DFT results

compound & symmetry & system & functional & remark & result \\
\hline
CdPb2SeTe2 & I-4m2 & - & r²SCAN & without LO-TO splitting & highest optical phonon frequency at Γ 143 cm^-1 \\
AgAlO2 & Pna21 & -2.4% biaxial strain in the (001) plane & r²SCAN & - & lowest Γ-point phonon frequency excluding acoustic modes (imaginary reported as negative) 53.53 cm^-1; orientationally averaged electronic relative permittivity ε_r,∞ 3.917; polarization-averaged long-wavelength refractive index 1.979 \\
W2Ta2S7Se & No. 156 & - & r²SCAN+D3(BJ) & - & lowest Γ-point phonon frequency excluding acoustic modes (imaginary reported as negative) 15.11 cm^-1 \\
Ta10NbV & No. 12 & - & r²SCAN & - & volume 17.7 Å^3/atom \\